Calculated properties

NiKF5 [#19], (0 1 1) surface, non-spin-polarized by r2SCAN → surface energy 0.25 J/m2
GeSeS [C2], (010) surface by r2SCAN → surface energy 0.19 J/m2
Ga5CsTe8 [#119], (2 1 1) surface by r2SCAN+rVV10 (remark: may be polar) → surface energy 0.45 J/m2
ordered Sn0.2Ge0.8Se [#62], (1 0 0) surface by r2SCAN+rVV10 → surface energy 0.26 J/m2
C14 Laves phase Tc2Y, (10-10) surface by r2SCAN → surface energy 1.76 J/m2
OsScGe [#189], (20-21) surface by PBEsol → surface energy 2.10 J/m2
Te7S [#154], (11-20) surface by r2SCAN+rVV10 → surface energy 0.23 J/m2
TiWRe2 [R-3m], (11-20) surface by r2SCAN → surface energy 3.41 J/m2